Calculated properties

1. Ca3Pd9B2Ge (P-3), Sc substituting for Ca (12-fold site), 1 in 9: PET-OMAD-S (machine-learned potential) substitution energy E$_{sub}$ -0.87 eV
2. CsVMo$_2$O$_8$, (10-10) slab, thickness of about 15 Å, with substitution of the outermost Mo by W: DFT-PBEsol E$_{vac}$ − E$_F$ 4.63 eV
3. Ba$_2$ZrMnO$_6$ (Fm-3m): DFT-PBEsol (remark: not the ground state) average volume per atom 12.9 Å³ per atom
4. Ti$_2$NbRu$_3$, (110) slab, ~9 Å slab cut parallel to the {110} planes of the cubic parent structure: HISS calculated E$_g$ 0.00 eV